{"compound": "monoclinic HfO2", "space_group": "P21/c", "system": "N on O's site next to Ta on Hf's site, charge -1, spin 1/2, on the O site with 4 Hf at a mean 2.20 Å, about C1 symmetry, nucleus: Hf with 6 O at 2.05 to 2.26 Å and 1 N at 2.12 Å, 3.34 Å from the atom with the most spin", "method": "DD-PBE0 on HSE06 geometries", "net spin on the atom (in its Voronoi cell) [electrons]": 0.012}
{"compound": "amorphous In-Zn oxide (In:Zn = 2:1)", "system": "In atom (bonded to 4 O; 3.10 Å from the defect) at interstitial H (charge -1; as H on metal; nearest metals Zn at 1.7 Å, In at 2.0 Å, Zn at 2.5 Å, In at 3.1 Å and In at 3.3 Å)", "method": "LAK on r2SCAN geometries", "remark": "such values missed their lab check, which had only other elements; a learned potential made the glass; usually not the lowest form at this charge; includes a lasting rearrangement of the glass", "quadrupole coupling C_Q of ¹¹⁵In [MHz]": 231}
{"compound": "excess Pt atom in non-crystalline Si3N4", "system": "for q = +2, averaged over cells with only the lowest-energy site of each counted", "method": "r2SCAN meta-GGA", "remark": "a learned potential made the glass; the guest binds to a flaw of the glass in some cells", "Bader charge of Pt [e]": 0.55, "net spin moment [μB]": 0.0}
{"compound": "bare Ni(111)", "system": "ordered monolayer of the thiol C12H26S (R-SH → RS* + ½ H2, R = dodecyl), 3.85 molecules per nm², 1 per cell", "method": "rev-vdW-DF2", "remark": "this kind of calculation missed its lab check", "monolayer thickness (from the uncoated surface's top atom to the molecules', not counting H) [Å]": 12.2}
{"compound": "reaction AlH(N(CH3)2)2* → AlH(N(CH3)2)* + N(CH3)2* on Al/Cu-terminated θ-CuAl2(101)", "method": "optB88-vdW//rev-vdW-DF2", "remark": "the same calculation in rev-vdW-DF2 missed its lab check", "activation barrier from the adsorbed reactant [eV]": 0.59, "energy of the transition state relative to the gas-phase reactant [eV]": -1.81}
{"compound": "free-standing α-PbO2-type (Pbcn) GeO2(100) slab with 6 cation layers", "system": "top and bottom surfaces each with 1 HF added per 25 Å², Miller indices of the 4.3 × 5.3 × 4.8 Å cell", "method": "r2SCAN+rVV10", "remark": "not checked against measurements", "spacing between cation layers 1 and 2 (counted from the surface, mean of both faces) [Å]": 2.141, "spacing between cation layers 2 and 3 (counted from the surface, mean of both faces) [Å]": 2.148, "spacing between cation layers 3 and 4 (counted from the surface, mean of both faces) [Å]": 2.155}
{"compound": "amorphous In2O3", "system": "O atom (bonded to 4 In; 2.98 Å from the defect) at an O vacancy (charge 0; the missing O was bonded to 4 In; nearest metals In at 2.0 Å, In at 2.1 Å, In at 2.3 Å, In at 2.8 Å and In at 3.4 Å)", "method": "r2SCAN meta-GGA", "remark": "not checked against measurements; a learned potential made the glass; the structure isn't a minimum in HSE06; it may ionize in a larger cell; with the core hole its sign may differ", "initial-state O 1s binding-energy shift (relative to its element's mean in the defect-free film) [eV]": 0.33, "initial-state O 1s binding-energy shift (relative to the same atom without the defect) [eV]": 0.32}
{"compound": "aqueous cleavage of the Si-N bond of Si(OSiH3)2(NH2)-NHSiH3 (a cluster model of silicon oxynitride) by HO2⁻ (keeping its O-O bond)", "system": "associative attack at 1 molar etchant, with 3 more water molecules included explicitly", "method": "ωB97M-V/SMD//B3LYP-D4", "remark": "this method missed its lab check", "electronic energy of the reactant complex relative to the separated reactants [kJ/mol]": -39.1, "electronic energy of the first intermediate relative to the separated reactants (adduct) [kJ/mol]": -74.0, "electronic energy of the second transition state relative to the separated reactants (H transfer) [kJ/mol]": -38.3, "electronic energy of the second intermediate relative to the separated reactants (adduct) [kJ/mol]": -46.3, "electronic energy of the third transition state relative to the separated reactants (Si-N breaks) [kJ/mol]": -33.2, "electronic energy of the product complex relative to the separated reactants [kJ/mol]": -86.5}
{"compound": "Ge dangling-bond defect (three Si nearest neighbors) near the interface of SiO2 with (001)-oriented relaxed Si0.75Ge0.25", "system": "0.5 Å into the Si0.75Ge0.25 from interface 2, total charge 0, reaction: Ge-H → bare Ge + H in a nearby bond", "method": "HISS", "remark": "one path at one site in one model; more than one step, with one saddle converged; the same calculation in HSE06 missed its lab check", "forward barrier [eV]": 2.61}
{"compound": "amorphous In-Ga-O with In:Ga = 3:1", "system": "O atom (neighbours In at 2.14 Å (which has 4 O), In at 2.15 Å (5 O), In at 2.29 Å (5 O), In at 2.37 Å (6 O)), pristine, quenched model 6, 1 eV broadening, energies calibrated against the measured ZnO peak", "method": "r2SCAN with half a core hole", "remark": "such values missed their lab check; a learned potential made the glass", "onset of the O K-edge absorption (where the cross-section reaches 0.25 Mb) [eV]": 531.27, "centroid of the O K-edge absorption (over 528 to 548 eV) [eV]": 538.17, "peak energy of the O K-edge absorption (1st of 3 peaks) [eV]": 533.1, "peak energy of the O K-edge absorption (2nd of 3 peaks) [eV]": 537.3, "peak energy of the O K-edge absorption (3rd of 3 peaks) [eV]": 543.8}
{"compound": "wurtzite ZnO with Li on 4.17% of the cation sites and Y on 4.17% of the cation sites", "system": "stress-free, one quasi-random Zn44Li2Y2O48 cell, uniform polarization reversal through the layered hexagonal structure", "method": "r2SCAN+rVV10", "volume per cation site (at the transition state) [Å³]": 22.78, "c/a ratio (at the transition state)": 1.304, "calculated band gap (at the transition state) [eV]": 1.4}
{"compound": "surface reaction Si3H8_ad → SiH3SiH2SiH2_ad + H_ad on Si-terminated NbSi2(10-12) in the presence of 16.9 coadsorbed Nb per nm²", "system": "periodic surface cell of 1.53 square nanometres", "method": "rev-vdW-DF2", "remark": "this method missed its lab check on clean surfaces' barriers; the surface itself rearranges; the layer rearranges into a lower form than its reference; an adsorbed state may be short-lived; the layer is metastable; no saddle, as the path falls straight to the products; a reactant or product has no intact minimum; further bonds break past the saddle", "energy of the proposed path's top above the separately adsorbed products [eV]": 2.64}
{"compound": "hydrogenated amorphous silicon carbide (SiC:H) with 42% H (modelled as Si40C44H60)", "system": "reaction Si-C + HCl → Si-Cl + H-C of one molecule with one Si-C bond, lowest found in a search over such bonds", "method": "PBE0-D3(BJ) on r2SCAN+rVV10 geometries", "remark": "barely checked against measurements; the glass is a bond-switching model; probably about 0.2 eV too low, to judge by coupled cluster on molecules; the molecule may have easier ways to react", "transition-state energy (relative to the free gas and the empty glass) [eV]": 0.46}
{"compound": "migration of interstitial F along the Σ3 (111) symmetric tilt grain boundary about [1-10] in CsCl-structured NiAl", "method": "DFT (PBEsol)", "remark": "not checked against measurements; some host atoms leave their sites in the lowest form", "migration barrier (along [1-10]) [eV]": 0.59, "migration barrier (along [11-2]) [eV]": 0.59, "migration barrier in the easiest direction minus the bulk's [eV]": 0.35, "migration barrier in the easiest direction minus the bulk's, plus the segregation energy [eV]": -1.15}
{"compound": "4H-SiC", "space_group": "P63mc", "system": "interstitial Pt, 4H polytype, charge -1, spin 1/2, about C1 symmetry, nucleus: Si with 2 C at 1.81 to 1.85 Å, 1 Pt at 2.13 Å and 2 Si at 2.54 to 2.57 Å, with the most spin", "method": "HSE06 hybrid DFT", "remark": "the isotropic part lacks core polarization", "isotropic ²⁹Si hyperfine coupling a [MHz]": -333, "axial ²⁹Si hyperfine coupling b (A∥ = a + 2b) [MHz]": -43.1}
{"compound": "aqueous conversion of [Mg(C6H5O7)(OH)(H2O)2]²⁻ (octahedral, singlet, ligand bound by 1 alcohol OH and 2 carboxyl O, protonated at coordinated alcohol O) to [Mg(C6H5O7)(OH)(H2O)]²⁻ (trigonal bipyramidal, singlet, ligand bound by 1 alcohol OH and 2 carboxyl O, protonated at coordinated alcohol O)", "system": "balanced by liquid water; ligand, in any protonation state: citrate", "method": "ωB97M-V/SMD//B3LYP-D4 with 12 explicit outer waters and a learned potential's vibrations", "remark": "not checked against measurements; unsure by about 10 kJ/mol", "standard Gibbs energy change at 25 °C [kJ/mol]": 36.0}